Pb2 S3 Zn1 in P3̄m1 by rSCAN (remark: doubtful: it includes the strain energy of another functional's geometry) → heat of formation -0.60 eV atom⁻¹
Ag1 In1 in P6̄m2 by PBE → volume 21.3 Å^3/atom
B2 Lu1 S6 Sc1 in R3̄ by PBEsol → heat of formation -1.12 eV atom⁻¹
Al3PAs2 in P63mc by PBEsol → heat of formation -0.47 eV atom⁻¹